First-principles data

diamond cubic Si (Fd-3m), C on Si's site next to interstitial Cr, net spin 5 μB at charge +1 and 4 μB at charge 0, in a metastable form at charge 0 by r2SCAN (remark: the pair isn't bound at some charges; from an extrapolated curve; such barriers missed their lab check, and real ones can be far lower) -> classical activation energy for electron capture at charge +1, from the CC diagram 0.05 eV
C (Fd-3m), O on C's site, net spin 0 μB at charge +2 and 1 μB at charge +1 by HSE06 (remark: the carrier changes its orbital on the way; such barriers missed their lab check, and real ones can be far lower) -> classical barrier to hole trapping by the defect in charge state +1, from configuration-coordinate curves 0.00 eV